Computed values

With r2SCAN+rVV10 shifted to the HSE06 gap, we obtain for AgYFr$_{2}$I$_{6}$ (Fm$\bar{3}$m) a long-wavelength index of refraction of 2.04, a high-frequency dielectric constant of 4.17, an index of refraction at 589 nm of 2.13, a ν$_{d}$ of 16, a direct absorption onset at α = 1 μm⁻¹ of 3.92 eV and a theoretical absorption onset energy minus bandgap of 0.26 eV.
With r2SCAN meta-GGA, we obtain for AlIrCoCr (F$\bar{4}$3m) a L* value of 77, a color coordinate a* of -1, a CIELAB b* (+ yellow, − blue) of -6 and a C*$_{ab}$ of 6.
Calculations on VU$_{2}$K$_{2}$Se$_{6}$ (C2/m) with r2SCAN+rVV10 yield an average Bader volume of K of 22.1 Å3, an average Bader volume of U of 20.8 Å3, an average Bader volume of V of 12.5 Å3 and an average Bader volume of Se of 36.5 Å3.
With r2SCAN meta-GGA, we obtain for Zn$_{2}$Sc (P$\bar{6}$2m) a plasma frequency of 3.85 eV, a √⟨v_F²⟩ of 4.96 ×10⁵ m/s, a bulk resistivity × electron mean free path of 16.9 ×10⁻¹⁶ Ω m², a lowest free-carrier plasma energy of 2.67 eV, a max. plasma freq. of 5.51 eV and a best-axis ρλ of 8.39 ×10⁻¹⁶ Ω m².
Calculations on RbHgIrF6 (P312) with r2SCAN shifted to the HSE06 gap + spin-orbit coupling yield a real part of the refractive index at 589 nm with the electric field perpendicular to c of 2.47 and a real part of the refractive index for E ∥ c at 589 nm of 1.56.
With r2SCAN+rVV10, we obtain for In2AgAsTe2 (I-4m2, No. 119) an elastic constant C$_{11}$ of 77.7 GPa, an elastic constant C$_{12}$ of 27.6 GPa, an elastic constant C$_{13}$ of 41.8 GPa, an elastic constant C$_{33}$ of 65.5 GPa, an elastic constant C$_{44}$ of 20.9 GPa and an elastic constant C$_{66}$ of 10.3 GPa.
With HSE06 hybrid DFT, we obtain for RbBO$_{2}$ (R$\bar{3}$c) a theoretical bandgap energy of 5.7 eV.
With r2SCAN meta-GGA, we obtain for Hf6Zn6N (Fd-3m) a formation energy of -0.6 eV/atom.
With r2SCAN+rVV10, we obtain for Ba4BiTe2Br (I4/mmm) a mean Bader charge on barium atoms of 1.38 e, a mean Bader charge on bismuth atoms of -1.79 e, a mean Bader charge on tellurium atoms of -1.43 e and a mean Bader charge on bromine atoms of -0.86 e.
Calculations on Pd4Pt5Zn2 (C2/m) with r2SCAN meta-GGA yield an elastic constant C$_{11}$ of 315 GPa, an elastic constant C$_{12}$ of 153 GPa, an elastic constant C$_{13}$ of 176 GPa, an elastic constant C$_{22}$ of 313 GPa, an elastic constant C$_{23}$ of 173 GPa and an elastic constant C$_{33}$ of 279 GPa.
With r2SCAN shifted to the HSE06 gap, we obtain for Ru$_{2}$O$_{5}$ (C2/m) a long-wavelength index of refraction of 3.38, a high-frequency dielectric constant of 11.4, an index of refraction at 589 nm of 4.76, a zero-frequency electronic birefringence Δn(0) of 1.251, a birefringence value (Δn) at λ = 589 nm of 2.601 and a direct absorption onset at α = 1 μm⁻¹ of 2.01 eV.
With r2SCAN meta-GGA, we obtain for RbK2O(NO2) (I4cm) a shortest N–O distance of 1.27 angstrom, a shortest K–O distance of 2.63 angstrom and a shortest Rb–O distance of 2.68 angstrom.
With r2SCAN meta-GGA, we obtain for the 119Sn Mössbauer spectrum of CaCuSn (P-6m2) a δ$_{IS}$ (Sn, rel. to CaSnO$_{3}$ or SnO$_{2}$) of 1.88 mm/s, an electric quadrupole splitting at the tin nucleus of -1.85 mm/s, a tin electric field gradient (V$_{zz}$) of 22.3 ×10²¹ V/m² and a Sn-site field-gradient asymmetry parameter of 0.00.
Calculations on Ca3PdN (Pm-3m) with r2SCAN meta-GGA yield an average Bader volume of Ca of 14.8 Å3, an average Bader volume of Pd of 45.2 Å3 and an average Bader volume of N of 19.4 Å3.
Calculations on CsAsSe$_{3}$ (P2$_{1}$) with r2SCAN+rVV10 yield a magnitude of the As quadrupole coupling constant of 153 MHz and a highest-frequency As NQR line of 77.8 MHz.
With r2SCAN+rVV10, we obtain for BiSn (I$\bar{4}$m2) a shortest Sn–Bi distance of 3.16 angstrom.
Calculations on NbScEu$_{2}$O$_{7}$ (Imma) with r2SCAN meta-GGA yield a VB effective density of states at 300 K of 3.3e+19 cm⁻³, a separation of the two highest valence bands in the VBM spin channel of 0.06 eV and a splitting between the highest spin-up and highest spin-down valence states of 0.43 eV.
Calculations on Ga$_{2}$FeF$_{9}$ (P$\bar{3}$m1) with r2SCAN+U yield a bulk/shear modulus ratio of 2.10, a longitudinal wave speed c$_{L}$ of 7.37 km s⁻¹, a transverse wave speed c$_{T}$ of 3.98 km s⁻¹, an average sound velocity of 4.44 km s⁻¹, a Debye characteristic temperature of 553 K and a minimum lattice contribution to the thermal conductivity of 1.5 W m-1 K-1.
With r2SCAN+rVV10, we obtain for Ba$_{3}$As$_{4}$ (Fdd2) a band gap pressure coefficient of -25.0 meV/GPa, a theoretical dE_g/d ln V of 0.93 eV, a theoretical derivative of the smallest direct gap with respect to ln V of 0.93 eV and a modulus of hydrostatic compression of 37.1 GPa.
Calculations on Sc2V4Zn3N3 (C2/c) with r2SCAN meta-GGA yield a scandium electric field gradient (V$_{zz}$) of 2.65 ×10²¹ V/m², a Sc-site field-gradient asymmetry parameter of 0.05, a magnitude of the Sc quadrupole coupling constant of 14.1 MHz and a highest-frequency Sc NQR line of 3.02 MHz.
Calculations on Zn$_{2}$RuY$_{2}$ (C2/m) with r2SCAN meta-GGA yield an interband contribution to ε$_{2}$ at 0.5 eV of 80, an interband contribution to ε$_{2}$ at 0.75 eV of 52, an interband contribution to ε$_{2}$ at 1 eV of 40, an interband contribution to ε$_{2}$ at 1.25 eV of 27, an interband contribution to ε$_{2}$ at 1.5 eV of 24 and an interband contribution to ε$_{2}$ at 2 eV of 18.
With r2SCAN meta-GGA, we obtain for RhLa$_{3}$Ge (Pnma) a formation energy of -0.7 eV/atom.
With r2SCAN meta-GGA, we obtain for Sc$_{4}$PSe$_{2}$S (P2/m) a K$_{0}$ of 94 GPa.
Calculations on Ag2Ir3O8 (C2/m) with r2SCAN meta-GGA yield a N(E$_{F}$) of 0.41 per eV per atom.
Calculations on HfNb3Sn2C2 (P3m1) with r2SCAN meta-GGA yield a shortest Nb–C distance of 2.20 angstrom, a shortest Hf–C distance of 2.25 angstrom and a shortest Nb–Sn distance of 2.98 angstrom.
With r2SCAN+rVV10, we obtain for RuSn6Bi2 (P-62m) a reflectivity (450 nm) of 66 %, a reflectivity (550 nm) of 64 %, a reflectivity (633 nm) of 65 % and a reflectivity (650 nm) of 64 %.
With r2SCAN meta-GGA, we obtain for Hg$_{3}$RbFr$_{4}$F$_{12}$ (Im$\bar{3}$m) an average Bader volume of Fr of 38.8 Å3, an average Bader volume of Rb of 22.6 Å3, an average Bader volume of Hg of 17.2 Å3 and an average Bader volume of F of 15.8 Å3.
With r2SCAN meta-GGA, we obtain for Sn$_{4}$Ni$_{3}$MgLa$_{2}$ (P$\bar{4}$m2) an interband ε$_{2}$ averaged over 800–2500 nm of 23.
Calculations on TiBa$_{4}$As$_{4}$ (P4$_{2}$/nmc) with r2SCAN+rVV10 yield a mean Bader charge on barium atoms of 1.33 e, a mean Bader charge on titanium atoms of 1.42 e and a mean Bader charge on arsenic atoms of -1.68 e.
With r2SCAN meta-GGA, we obtain for BiPt$_{4}$Pd$_{4}$ (I4/mmm) a G of 45.7 GPa, an E-modulus of 127 GPa, a Poisson's ratio of 0.39, a crystallographic density D$_{x}$ of 16.3 g/cm^3, a modulus of hydrostatic compression of 195 GPa and an elastic anisotropy index Aᵁ of 0.96.
With r2SCAN+U, we obtain for Ti$_{4}$La$_{3}$O$_{12}$ (Amm2) a formation energy of -3.6 eV/atom.
Calculations on Ni$_{4}$TiZr$_{2}$As$_{4}$ (Pm) with r2SCAN meta-GGA (remark: metallic, and in good metals electrons carry most of the heat) yield a bulk/shear modulus ratio of 2.14, a longitudinal wave speed c$_{L}$ of 5.65 km s⁻¹, a transverse wave speed c$_{T}$ of 3.03 km s⁻¹, an average sound velocity of 3.38 km s⁻¹, a Debye characteristic temperature of 403 K and a minimum lattice contribution to the thermal conductivity of 1.0 W m-1 K-1.